## polar o-phase of ZrO2 (Pca2₁), (111) film, biaxial strain ε = +3%, uniform switching, tetragonal pathway
r²SCAN+rVV10 results
remark: this method missed its lab check; the tetragonal structure is no minimum here, so the path may pass by others; real films switch at far lower fields
Ec (intrinsic, max. path slope, forward): 4.8 MV/cm
intrinsic Ec from the steepest slope of the path (backward): 4.8 MV/cm

## Sc–Co pair (neutral atoms, isolated), lowest-energy spin-unrestricted solution found
scalar-relativistic r²SCAN results
⟨S²⟩ at 0.2 Å: 6.02
⟨S²⟩ at 0.25 Å: 0.00
⟨S²⟩ at 0.3 Å: 0.00
⟨S²⟩ at 0.35 Å: 0.00
⟨S²⟩ at 0.4 Å: 2.01
⟨S²⟩ at 0.45 Å: 2.15

## Si2CN4 in Aea2, no. 41, B interstitial (B(i))
DD-RSH-CAM results
remark: a lower state may be missing; a further charge may be stable; the carriers may be the host's own; a charge may not be stable; this method missed its lab check
lowest stable charge state: -3 e

## (100) face of Cu2O with 5.6 bridging OH groups per square nanometer, as a model of natively oxidized copper, against amorphous SiO2 with 4.1 OH groups per square nanometer, initial uptake of tricarbonyl(trimethylenemethane)ruthenium after the inhibitor butanethiol (100 Pa; a full layer wherever it stays), under 10 Pa of precursor
transition-state theory on optB88-vdW//r²SCAN+rVV10 (no better than guessing on published processes) results
remark: r2SCAN+rVV10 missed its lab check on sticking probabilities; first steps on ideal surfaces, not a film's selectivity; one patch of a glass that a learned potential made; the limits are for a further step that takes 1 s or no time; the reference surface relaxed to a lower form; the slab has a lower form; this approach missed its lab check on selectivity; uptake on oxidised Cu may be too low
lower bound on log₁₀(r_Cu,ox/r_SiO2) for oxidized Cu at 250 °C: -58.5
lower bound on log₁₀(r_Cu,ox/r_SiO2) for oxidized Cu at 350 °C: -49.0
upper end of the estimated range of log10 of the oxidized Cu to SiO2 uptake rate ratio at 250 °C: -56.3
upper end of the estimated range of log10 of the oxidized Cu to SiO2 uptake rate ratio at 350 °C: -45.1

## Na–Ta pair (neutral atoms, isolated), energies in the center-of-mass system, collision at zero impact parameter, lowest state found
scalar-relativistic ωB97M-V results
remark: not checked against measurements
r_min at 300 eV: 0.737 angstrom
r_min at 1000 eV: 0.524 angstrom
r_min at 3000 eV: 0.3603 angstrom

## the gas-phase dissociation BBr3(CO) → BBr3 + CO
r²SCAN-D4//ωB97X-D3(BJ) results
remark: not checked against measurements
bond dissociation energy at 0 K: 0.26 eV

## Si in Fd-3m, no. 227, knocked-on silicon atom, PKA coordinated by 4 Si, 144-atom supercell, 0 K, recoil direction [1 0.28 0.54], 26° from the direction to a bonded neighbor, impact parameter 1.0 Å with the Si atom 2.1 Å ahead
r²SCAN molecular dynamics results
remark: not checked against measurements; may be too low, as the damage wasn't relaxed; from the kinematics of one head-on collision with a free atom
threshold Xe ion energy for any lasting displacement damage: 33.9 eV
threshold electron energy for any lasting knock-on damage: 209 keV

## reaction RuCp2* → Ru(Cp)* + (Cp)* on Ru(0001) precovered with 1.9 (Cp) per nm², slab cell with a surface area of 1.59 nm²
harmonic transition-state theory on RPBE//rev-vdW-DF2 results
remark: DFT didn't follow the whole path; may be too fast, as any rise to the separated fragments isn't counted; the reactant is unbound in this method, so this means little
lg(k_fwd/s⁻¹) at 200 °C: -11.0
lg(k_fwd/s⁻¹) at 300 °C: -6.9
lg(k_fwd/s⁻¹) at 400 °C: -4.0

## amorphous oxide of In and Zn in the atomic ratio 1:2, O atom (bonded to 1 In and 3 Zn; 3.05 Å from the defect) at interstitial H (charge +1; as a hydroxyl; nearest metals Zn at 2.5 Å, Zn at 2.5 Å, In at 2.7 Å, In at 2.9 Å and Zn at 3.1 Å)
HSE06 on r²SCAN geometries results
remark: such values missed their lab check; a learned potential made the glass; includes a lasting rearrangement of the glass
¹⁷O quadrupolar coupling constant C_Q: -2.62 MHz

## gaseous SnH2F2, name: difluorodihydridotin
ωB97M-V without VV10//ωB97X-D3(BJ) results
remark: not checked against measurements
static isotropic electronic polarizability α_iso: 5.47 Å3

## gaseous CF2BrI, name: bromodifluoroiodomethane
ωB97X-D3(BJ) results
centre-to-ligand C–F distance: 1.337 angstrom
r(C-Br): 1.926 angstrom
r(C-I): 2.130 angstrom
bond angle ∠(Br–C–F): 109 degrees
bond angle ∠(Br–C–I): 112 degrees
F–C–F angle: 108 degrees

## sinoite (Si2N2O), Sb substitutional on Si (Sb(Si)), charge +1, atom: N with 2 Si at 1.73 to 1.74 Å and 1 Sb at 1.92 Å, 1.9 Å from the defect
DFT (r2SCAN) results
ground-state partial charge on nitrogen from Bader analysis: -1.98 e
defect-induced change in the Bader charge on nitrogen: 0.33 e

## O-site Cl in amorphous In-Zn mixed oxide ([In]:[Zn] = 1:3), O site, host d(O–Zn) = 1.98, 2.03, 2.04 Å and d(O–In) = 2.06 Å, EF = E_CBM, μ = ½E(Cl2) and ½E(O2)
DD-PBE0 results
remark: a learned potential made the glass; not checked against measurements; one site in one model
formation energy in charge state +1: 1.94 eV

## In-Ga-Zn oxide (amorphous, 4:2:3 metal atomic ratio), Zn atom (bonded to 4 O; 3.40 Å from the defect) at an O vacancy holding one H (charge +1; as H on metal; the missing O was bonded to 2 In and 2 Zn; nearest metals Zn at 1.8 Å, Zn at 1.9 Å, In at 2.0 Å, In at 2.6 Å and In at 3.7 Å)
HSE06 on r²SCAN geometries results
remark: such values missed their lab check; a learned potential made the glass
⁶⁷Zn NMR quadrupolar coupling parameter C_Q: -16.7 MHz

## amorphous MoO3 with an OH density of 4.1 nm⁻², as a model of native Mo oxide, reaction C3H9OSi* + H2 → C3H10OSi + H* at a full inhibitor layer of (dimethylamino)trimethylsilane (bound by SiMe3(NMe2) + H* → SiC3H9* + C2H7N; 2.7 per nm²), 1.46 nm² periodic slab, gas held at 10 Pa
transition-state theory on HSE06-D3(BJ)//r²SCAN+rVV10 results
remark: r2SCAN+rVV10 missed its lab check on layers' densities and losses; one patch of a glass that a learned potential made
Arrhenius activation energy of the gaseous product's desorption step, 250 °C: 0.60 eV
log10 of the desorption rate constant of the gaseous product in s⁻¹ at 250 °C: 11.7

## alpha-GeTe, O interstitial (O(i))
hybrid DFT (HSE06) results
nearest-neighbor O-Ge distance (charge state 0): 1.79 angstrom
nearest-neighbor O-Ge distance (charge state -2): 1.94 angstrom

## Mo–ring bond cleavage in Mo(cyclo[CCHCHCHCHCH])(C6H6)* on Mo(110) to give adsorbed Mo(C6H6) and adsorbed cyclo[CCHCHCHCHCH]
r²SCAN+rVV10//rev-vdW-DF2 results
remark: the same calculation in rev-vdW-DF2 missed its lab check; the barrier may be too low, as DFT didn't follow the whole path; the barrier may be far too high, as the path may not begin at the reactant's lowest pose
ETS − EIS, with the adsorbed reactant as initial state: 1.12 eV

## TMS-functionalized amorphous SiO2 with 2.1 O-TMS groups/nm² and 2.1 OH groups/nm², etch step (*O)3Si(OH) + H2O(g) → (*O)2Si(OH)2 + *OH (H2O breaking the Si-O back bond), Si site with initial Si-O bond lengths of 1.60, 1.61, 1.62 and 1.65 Å, cleavage of the 1.65 Å bond, 1.45 nm² surface cell
r²SCAN+rVV10 results
remark: not checked against measurements; one patch of a glass that a learned potential made; one site of one small amorphous model
reactant adsorption energy (negative if bound): -0.59 eV
product energy relative to the separated reactants: -0.13 eV
reaction energy from separated reactants to product at the most favorable site found: -0.20 eV

## CH3NC* ⟶ CH2NC* + H* at the Ni-terminated (100) facet of δ-phase Ni2Si (lattice constants b < a < c)
rev-vdW-DF2 results
remark: not checked against measurements
reaction energy at infinite separation of the adsorbed species: 0.57 eV

## (N2)_i in amorphous In–Ga–Zn–O (In:Ga:Zn = 3:1:2), charge 0, as an N2 molecule, with N bonded to Zn at 2.27 Å, and N bonded to no metal
DFT (r2SCAN) results
remark: a learned potential made the glass
r(N–N): 1.095 angstrom
highest local vibrational mode frequency of the defect (harmonic, frozen host): 2374 cm^-1
mean Bader charge on those nitrogen atoms: -0.05 e

## one scandium atom on free-standing graphene with a six-atom hole (one ring) whose 6 rim atoms each carry one hydrogen atom
RPBE on r²SCAN+rVV10 geometries results
remark: the same calculation in r2SCAN+rVV10 missed its lab check
E_ads at the most favorable site, referenced to the isolated atom, positive for binding: 1.31 eV
saddle-point energy for passing through, measured from the free-atom limit: -0.30 eV
energy of the most strongly bound site measured from the adatom state on the pristine sheet: -0.45 eV
ΔETS for passing through the sheet (ref. adatom on pristine sheet): 0.55 eV

## Si36N22C28H54 model of a-SiCN:H at 39 at% H, reaction Si-CH3 + H2 → Si-H + CH4 of one molecule with one Si-CH3 bond, at one 1.85 Å Si–C linkage selected for a low-energy final state, target Si bonded to 2 N and 2 C, leaving C to 3 H and 1 Si, with Si–C–X angles of 108°, 110° and 114°
r²SCAN+rVV10 results
remark: this method missed its lab check on reaction energies; the glass is a bond-switching model
ΔrG at 25 °C and gas partial pressures of 1 bar each, with the by-product released as a gas: -0.60 eV
ΔrG at 400 °C and gas partial pressures of 1 bar each, with the by-product released as a gas: -0.69 eV
ΔrG at 900 °C and gas partial pressures of 1 bar each, with the by-product released as a gas: -0.75 eV

## (0001) surface of β-Si3N4 with NH2 and NH coverages of 6.0 and 6.0 nm⁻², Ir atom (in C10H14IrO4; bonded to 4 O, and to 2 N of the surface) of the adsorbed product of the step N-H* + Ir(acac)3 → N-Ir(acac)2* + Hacac, at a coverage of 0.67/nm²
HSE06 ΔSCF on r²SCAN+rVV10 geometries results
remark: its lab check passed, but had no case like this; its calibration, in a metal, may not carry over; the product may have lower forms; less sure for a transition metal in a compound
Ir 4f7/2 XPS peak position on a binding-energy scale zeroed at the adsorbate-free surface's vacuum level and calibrated with one measured line: 66.24 eV

## gaseous Zn2Cl4 in the saturated vapor over solid ZnCl2, framework structure, space group Pna21, 4 formula units per primitive cell
r²SCAN+rVV10//rev-vdW-DF2 results
remark: the same calculation in rev-vdW-DF2 missed its lab check on differences between like compounds; melting and decomposition are ignored
gas-phase mole fraction at the 1 Torr saturation temperature: 0.015

## N_O in amorphous In-Ga-Zn-O (In:Ga:Zn = 2:3:1), O site originally coordinated by two Ga at 1.83 and 1.87 Å and one In at 2.16 Å
DD-PBE0 results
remark: a learned potential made the glass; not checked against measurements, and a related check on crystals missed; a single hole may be bound too weakly; one site in one model
effective correlation energy U_eff: -0.13 eV

## gas-phase EI fragmentation RuH2(PF3)4 + e⁻ → [RuH(PF3)4]⁺ + H + 2e⁻
PBE0-D3(BJ)//ωB97X-D3(BJ) results
remark: not checked against measurements
thermodynamic threshold energy at 0 K: 10.36 eV

## gas-phase ion-pair formation e⁻ + AlMe(NH2)2 → AlMe(NH2)⁺ + NH2⁻ + e⁻
r²SCAN-D4//ωB97X-D3(BJ) results
remark: not checked against measurements
thermodynamic threshold energy at 0 K: 10.34 eV

## clean Cu(111) surface, reaction Ru(tmm)(CO)3 → Ru(CO)3* + tmm* (Ru(tmm)(CO)3 = tricarbonyl(trimethylenemethane)ruthenium) at a full inhibitor layer of 2,2,6,6-tetramethyl-3,5-heptanedione (enol) (bound by Hthd → C11H19O2* + ½ H2; 1.3 per nm²), 1.48 nm² periodic slab, gas held at 10 Pa
transition-state theory on r²SCAN+rVV10 results
remark: not checked against measurements; from a constrained structure, not a true saddle; the inhibitors move aside, over an unknown barrier; the top may be a constrained point on the way into the layer; with estimated vibrations
log10(net TOF / s⁻¹) at 150 °C, without competing reactions: -3.3
log10(net TOF / s⁻¹) at 250 °C, without competing reactions: -2.7
log10(net TOF / s⁻¹) at 350 °C, without competing reactions: -2.5

## amorphous In-Ga oxide (In:Ga = 3:1), In atom (with a share of the trapped electrons; neighbours O at 2.07, 2.15, 2.16 and 2.19 Å; nearest metal In at 2.87 Å; 2.19 Å from the defect) at an O vacancy (charge 0; the missing O was bonded to 4 In; nearest metals In at 1.8 Å, In at 2.2 Å, In at 2.3 Å, In at 2.4 Å and Ga at 3.6 Å)
r²SCAN ΔSCF results
remark: not checked against measurements; a learned potential made the glass
EB(In 3d) − ⟨EB(In 3d, defect-free film)⟩: -0.27 eV

## amorphous Zn2SiO4, reaction Si-O + HF → Si-F + H-O of one molecule with one Si-O bond, at one 1.6 Å bond picked for a low transition state, with the attacked Si bonded to 4 O, and the leaving O to 1 Si and 1 Zn at an angle of 109° to the bond
transition-state theory on r²SCAN+rVV10 results
remark: not checked against measurements; a learned potential made the glass; other bonds change too; the search is unsure in glasses with a metal; the molecule is no longer intact at the start; rough, as the saddle's unstable mode wasn't resolved; a higher saddle may lie on the way; no tunnelling or back reaction
log10 of the first-order rate constant in s⁻¹ at 400 °C for a molecule adjacent to the bond: 8.1
log10 of the first-order rate constant in s⁻¹ at 900 °C for a molecule adjacent to the bond: 10.3

## anatase TiO2 in I4_1/amd, no. 141, defect pair of an Al substitutional on Ti and an O-site vacancy (Al(Ti)–V(O)), spin-1/2 center with charge +2 and roughly C1 symmetry
r²SCAN on HSE06 geometries results
remark: the defect's images may have set the spin's place
total spin population on the Al atoms: 0.00 electrons
total spin population on the O atoms: 1.07 electrons
total spin population on the Ti atoms: -0.07 electrons

## LaRhSi in P2_13, no. 198, r2SCAN-relaxed structure
r²SCAN+SOC + Boltzmann transport with a constant mean free path results
remark: not checked against measurements
orbital MR (B ⊥ I, Bλ = 100 T nm, three-axis average): 1.2 %
orbital MR (B ⊥ I, Bλ = 1000 T nm, three-axis average): 46 %
orbital Δρ∥/ρ0 averaged over three axes at Bℓ = 100 T·nm: 0.28 %
orbital Δρ∥/ρ0 averaged over three axes at Bℓ = 1000 T·nm: 6.3 %